Calculated properties

* CrSe2, sheet: GGA-PBE magnetic moment 0.71 μB per atom
* InGa4P5 [No. 82], on the lattice of InGa4As5: r2SCAN meta-GGA hole mass (harmonic mean over directions) 0.161 m_e
* Ag2Cd [No. 139]: GGA-PBEsol volume 17.7 Å³ per atom
* Zr4TiO10 [R-3m]: SevenNet-l3i5 (machine-learned potential) formation energy -3.16 eV per atom
* gallium(III) antimonide [No. 71]: PET-MAD-S 1.6 (machine-learned potential) shear modulus (Hill average) 25.02 GPa, Young's modulus (Hill average) 65.70 GPa, energy relative to the zinc blende structure 323.8 meV/atom; vs lab value: GaSb (F-43m): shear modulus 34 GPa (polycrystal, 298 K); GaSb (sphalerite, F-43m): Young's modulus 76 GPa
* SnGeO4 [No. 14], -0.5% biaxial strain in the (001) plane: PET-MAD-S 1.6 (machine-learned potential) volume 10.6 Å³ per atom
* V3Cu3AlO8 [No. 12]: PBE+U largest spin moment on one atom 2.020 μB
* Hf2NbMoSi4 [No. 47]: PW91 density of states within about 0.2 eV of the Fermi level 0.634 states/eV per atom
* WHfS2Te2 [P-6m2], -3% biaxial strain in the (0001) plane: rev-vdW-DF2 lattice constant a 3.420 Å, lattice constant c 13.30 Å, density 8.399 g/cm³, mean distance to the nearest neighbour 2.635 Å, shortest distance from Hf to its first shell of neighbours 2.537 Å, longest distance from Hf to its first shell of neighbours 2.537 Å
* Mg2Cd3STe4 [No. 8], -2.4% uniaxial strain along [010]: GGA-PBE energy relative to the unstrained cell 2.564 meV/atom, uniaxial stress, positive in tension -0.993 GPa
* rock-salt silver monochloride, +1.5% uniaxial strain along [110], other dimensions held: GFN1-xTB (tight binding) energy relative to the unstrained cell 1.132 meV/atom, uniaxial stress, positive in tension 1.093 GPa
* YVCoAu [No. 38]: WC density of states within about 0.2 eV of the Fermi level 0.710 states/eV per atom, mean Fermi velocity 2.306 10⁵ m/s
* FeCo4Ni [P3m1], +0.5% biaxial strain in the (0001) plane: optB88-vdW density of states within about 0.2 eV of the Fermi level 0.960 states/eV per atom, spin polarisation near the Fermi level -61.03 %, largest spin moment on one atom 2.386 μB, energy relative to the unstrained cell 0.642 meV/atom, mean in-plane stress, positive in tension 2.031 GPa
* PtHgSi [No. 216]: rVV10 density of states within about 0.2 eV of the Fermi level 0.472 states/eV per atom, mean Fermi velocity 8.326 10⁵ m/s
* ZrPtS2Se2 [P2/m]: DFT-LDA (remark: doubtful: the gap is so narrow that the bands may be inverted) hole mass (harmonic mean over directions) 0.464 m_e
* CoRuGeSi [No. 99]: DFT-LDA density of states within about 0.2 eV of the Fermi level 0.691 states/eV per atom, mean Fermi velocity 2.378 10⁵ m/s